Computed values

5-layer stack of MoS2 in AbA CaC AbA BcB CaC stacking, stacking written from the bottom layer up, anion sites capitalized by rev-vdW-DF2 (remark: not checked against measurements) → fixed lattice constant (a = a_monolayer) 3.163 Å, areal binding energy per interlayer interface 22.66 meV Å⁻², potential step (top vacuum minus bottom vacuum) -126.2 mV, vertical electric polarisation P_2D (upwards taken as positive) -1.117 pC/m
3-monolayer-thick WS2 film stacked AbA/BcB/CbC from bottom to top, stacking written from the bottom layer up, anion sites capitalized by r²SCAN+rVV10 → fixed lattice constant (a = a_monolayer) 3.173 Å
5-layer stack of WSe2 in AbA CaC BcB CaC AbA stacking, stacking written from the bottom layer up, anion sites capitalized by r²SCAN+rVV10 → fixed lattice constant (a = a_monolayer) 3.303 Å, potential step (top vacuum minus bottom vacuum) 0.0 mV, vertical electric polarisation P_2D (upwards taken as positive) 0.000 pC/m